MoSeTe in P6_3mc, no. 186
functional: r²SCAN
remark: doubtful: it includes the strain energy of another functional's geometry
enthalpy of formation: -0.50 eV per atom